First-principles data

DD-r2SCANH predicts that Ca1 Mg3 O4 (Pm-3m) has an excess of the least direct gap over the band gap by DD-r2SCANH of 0.00 eV.